Simulation summary

Compound & Case & Functional & Remark & Result \\
\hline
bare W(110) surface & C atom (in C4H12N2Ti; bonded to 3 H and N; one of 4 alike) of the adsorbed product of the step Ti(NMe2)3* → Ti(NMe2)2* + NMe2* (earlier: Ti(NMe2)4 dissociates at its bond to NMe2), adsorbed at an areal density of 0.88/nm² & RPBE ΔSCF on r²SCAN+rVV10 geometries & its lab check passed, but had no case like this; the product may have lower forms & C 1s core-level binding energy relative to E$_{F}$ (calibrated against one experimental peak) 285.46 eV \\
CH2CHCHCO adsorbed on Al/Ru-terminated RuAl(110) & - & detailed balance with unit sticking on optB88-vdW//rev-vdW-DF2 & the same calculation in rev-vdW-DF2 missed its lab check on binding energies & common logarithm of the desorption rate coefficient k$_{des}$ in s⁻¹ at 200 °C -8.5; common logarithm of the desorption rate coefficient k$_{des}$ in s⁻¹ at 300 °C -3.6; common logarithm of the desorption rate coefficient k$_{des}$ in s⁻¹ at 400 °C -0.2 \\
baddeleyite (ZrO$_{2}$) & complex formed by substitutional Mg on the Zr site and substitutional Ta on the Zr site, charge -2, spin 1/2, about C1 symmetry, nucleus: Zr with 7 O at 2.07 to 2.26 Å, 3.47 Å from the atom with the most spin & DD-PBE0 on HSE06 geometries & - & atomic spin population (Voronoi partitioning) 0.016 electrons \\
interstitial O near the interface of amorphous Al2O3 on amorphous In3GaZn2O8 & 2.2 Å into the amorphous Al2O3 from interface 1, bonded to 1 Al + 1 In + 1 O at charge +2, bonded to 2 Al + 1 In at charge -2 & TASK & one site in one model; the defect moves or rebonds away from this site; not converged with the cell's size; its depth differs with its charge; the same calculation in HSE06 missed its lab check & defect level (-1/-2) above E$_{V}$ of a-In$_{3}$GaZn$_{2}$O$_{8}$ 1.24 eV \\
gaseous Ru(CO)(tBu-dad)⁻ & doublet, anion of: carbonyl(1,4-di-tert-butyl-1,4-diazabutadiene)ruthenium & ωB97X-D3(BJ) & - & net Hirshfeld charge on the Ru atom 0.22 e; Hirshfeld charge of the carbonyl ligand -0.39 e; Hirshfeld charge on the 1,4-di-tert-butyl-1,4-diazabutadiene ligand -0.83 e; Hirshfeld spin density on Ru 0.86; Hirshfeld spin population on the carbonyl ligand -0.04; Hirshfeld spin population on the 1,4-di-tert-butyl-1,4-diazabutadiene ligand 0.18 \\
a-InGaO (In:Ga = 1:2) & O atom (of a hydroxyl; neighbours Ga at 1.90 Å (which has 3 O), Ga at 1.94 Å (5 O); H at 0.973 Å; 0.97 Å from the defect) at interstitial H (charge -1; as a hydroxyl; nearest metals Ga at 2.5 Å, Ga at 2.6 Å, In at 2.8 Å, In at 3.0 Å and In at 3.1 Å) & LAK on r²SCAN geometries & such values missed their lab check; a learned potential made the glass; metals trap two of the electrons, and in HSE06 such forms are almost never as stable as charge +1; includes a lasting rearrangement of the glass; the sign means little, as η is near 1 & ¹⁷O NMR quadrupolar coupling parameter C_Q -7.07 MHz; electric field gradient asymmetry parameter 0.93 \\
clean tantalum (110) surface & ordered monolayer of the sulfonic acid C4H10O3S (R-SO3H → RSO3* + ½ H2, R = butyl) & rev-vdW-DF2 & this kind of calculation missed its lab check & coverage Γ of lowest E per molecule (tested at 3.72, 4.35 and 5.21) 3.72 molecules/nm² \\
initially bare (110) surface of rutile GeO$_{2}$ after exchanging 5.6 oxygen atoms per square nanometer for 2 fluorine atoms apiece & reaction O(surface) + F2(g) → 2 F(surface) + 1/2 O2(g), lateral cell area of 1.07 nm² & RPBE//r²SCAN+rVV10 & not checked against measurements; sensitive to the slab's thickness & coverage-averaged reaction energy, 0 → this coverage -3.62 eV \\